Computed values

[DFT (PBE)] (110)-oriented TaHfC2 surface (space group P4/mmm, tetragonal), 6.8 Å slab: near-Fermi-level density of states (DOS, window half-width ≈ 0.2 eV) = 0.267 states/eV per atom